Simulation summary

* Mo6NbV (space group P4/mmm, tetragonal): GGA-PBEsol volume 15.3 Å³ per atom
* Ag3Br4Cs (space group Pm-3m, cubic): GGA-PBEsol (remark: doubtful: the cell and its end members may not have kept one structure) energy of mixing from AgBr and CsBr in the Fm-3m structure 267.4 meV/atom
* CaZnGe (space group F-43m): HSE12 density of states within about 0.2 eV of the Fermi level 0.043 states/eV per atom, shear modulus (Hill average) 28.24 GPa, Young's modulus (Hill average) 71.97 GPa, elastic constant C11 100.9 GPa, elastic constant C12 29.23 GPa, elastic constant C44 24.07 GPa
* Na2Li4PSb (space group Pmm2): HSE calculated smallest direct gap 1.115 eV